Formula & Space group & Functional & Normalized first moment of the occupied Te 5s projected density of states about E$_F$ [eV] & 5p-projected electron count per Te site in the occupied bands & Normalized first moment of the occupied Te 5p projected density of states about E$_F$ [eV] \\
\hline
AgSn$_3$Te$_4$ & P2/c & r2SCAN+rVV10 & -11.41 & 4.3 & -2.94 \\